| compound | system | method | remark | result | expt. |
|---|---|---|---|---|---|
| ZrB2 on SiGe(001) | - | r2SCAN with HSE06 band edges | this method failed its lab check | Ec − EF at the interface 0.64 eV; EF − Ev at the interface 0.39 eV | - |
| tetragonal NbTe4(110)/monoclinic SrGa4O7(001) | - | r2SCAN+rVV10 with HSE06 band edges | this method failed a lab check: a barrier's change between two metals on one substrate | Ec − EF at the interface 1.32 eV; EF − Ev at the interface 3.06 eV | - |
| TiN(001) on ZnO(11−20) (wurtzite structure) | - | r2SCAN+rVV10 with HSE06 band edges | - | Ec − EF at the interface -0.49 eV | - |
| TiPt3 on BAs(001) | - | r2SCAN with HSE06 band edges | this method failed its lab check | Ec − EF at the interface 1.35 eV; EF − Ev at the interface 0.41 eV | - |
| NbB contact on SiGe(110) | - | r2SCAN with HSE06 band edges | this method failed its lab check | Ec − EF at the interface 0.58 eV; EF − Ev at the interface 0.45 eV | - |
| Cu(111) on SiC(110) (zinc blende structure) | - | r2SCAN+rVV10 with HSE06 band edges | - | Ec − EF at the interface 0.57 eV | Cu on SiC: Schottky barrier for electrons 1.3 eV (300 K, n-type; average where reported values spread) |
| Mo3Ge on ZnTe(001) | - | r2SCAN with HSE06 band edges | this method failed its lab check | Ec − EF at the interface 1.08 eV; EF − Ev at the interface 0.88 eV | - |
| ScSi contact on ZnS(110) | - | r2SCAN with HSE06 band edges | this method failed a lab check: a barrier's change between two contacts on one III–V crystal; this method failed a lab check: a barrier's change between two nitrides or other such compounds on Si or Ge | Ec − EF at the interface 0.79 eV; EF − Ev at the interface 2.57 eV | - |
| hexagonal Zn(0001)/SiO2(101) [P4_12_12] | - | r2SCAN+rVV10 with HSE06 band edges | this method failed a lab check: a barrier's change between two metals on one substrate | Ec − EF at the interface 3.27 eV; EF − Ev at the interface 4.28 eV | - |
| Pt3Zn contact on Ge(111) | - | r2SCAN with HSE06 band edges | this method failed its lab check | Ec − EF at the interface 0.76 eV; EF − Ev at the interface -0.10 eV | - |
| P-6m2 NbN(10-10) on F-43m BAs(110) | - | r2SCAN+rVV10 with HSE06 band edges | this method failed a lab check: a barrier's change between two metals on one substrate | Ec − EF at the interface 0.64 eV; EF − Ev at the interface 1.12 eV | - |
| amorphous Hf0.6Ho0.4O1.8 on GaN | - | r2SCAN with hybrid band edges | a learned potential made the glass; this method failed a lab check: barrier for electrons; 4f levels left out | conduction band offset (Hf0.6Ho0.4O1.8 minus GaN) 1.686 eV | - |
| P0.7Hf0.3O2.35/4H-SiC heterojunction | - | r2SCAN with hybrid band edges | a learned potential made the glass; this method failed a lab check: barrier for electrons | conduction band offset (P0.7Hf0.3O2.35 minus 4H-SiC) 3.661 eV | - |
| Nb3Sn on SiGe(001) | - | r2SCAN with HSE06 band edges | this method failed its lab check | Ec − EF at the interface 0.60 eV; EF − Ev at the interface 0.44 eV | - |
| NiSi2 contact on Si(111), with Pd segregation | - | r2SCAN with HSE06 band edges | this method failed its lab check | Ec − EF at the interface 0.69 eV; EF − Ev at the interface 0.43 eV | - |
| cubic LaPd3(100)/kesterite-type Cu2ZnGeTe4(001) | - | r2SCAN+rVV10 with HSE06 band edges | this method failed a lab check: a barrier's change between two metals on one substrate | Ec − EF at the interface 0.05 eV; EF − Ev at the interface 0.34 eV | - |
| B substituting for Si at the PtSi(001)/Si(001) interface | 0.84 x 10^14 cm^-2 | r²SCAN | another sort of site lies lower; the Fermi level reaches a band edge; an idealized interface; this method failed its lab check | n-type SBH 0.76 eV; hole Schottky barrier height 0.02 eV | - |
| NbSn2 contact on AlN(10-10) | - | r2SCAN with HSE06 band edges | this method failed its lab check | Ec − EF at the interface 2.30 eV; EF − Ev at the interface 3.31 eV | - |
| Sc0.8La0.2O1.5/GaN heterojunction | - | r2SCAN with hybrid band edges | a learned potential made the glass; this method failed a lab check: barrier for electrons | conduction band offset (Sc0.8La0.2O1.5 minus GaN) 1.60 eV | - |
| TiAl3 contact on 4H-SiC(000-1) | - | r2SCAN with HSE06 band edges | this method failed its lab check | Ec − EF at the interface 2.32 eV; EF − Ev at the interface 0.82 eV | - |
| Al_Si substitutional impurity at the Y3Si5(0001)∥Si(111) interface | 1.3 x 10^14 cm^-2 | HSE | an idealized interface; the same calculation in r2SCAN failed its lab check | n-type SBH 0.49 eV; hole Schottky barrier height 0.66 eV | - |
| ScAg contact on AlN(000-1) | - | r2SCAN with HSE06 band edges | this method failed its lab check | Ec − EF at the interface 1.53 eV; EF − Ev at the interface 4.08 eV | - |
| interface between Re(0001) and layered boron nitride-type BN(0001) | - | r2SCAN+rVV10 with HSE06 band edges | - | Ec − EF at the interface 2.76 eV | - |
| TiAl3 contact on Ga2AsP(001) | - | r2SCAN with HSE06 band edges | this method failed its lab check | Ec − EF at the interface 0.55 eV; EF − Ev at the interface 1.26 eV | - |